[HSE06] Cu2ZnTiS4 (I-42m): theoretical Eg = 1.65 eV